First-principles data

* BiAgP2O7 [P2_1/c, No. 14]: r²SCAN formation enthalpy -1.9 eV atom⁻¹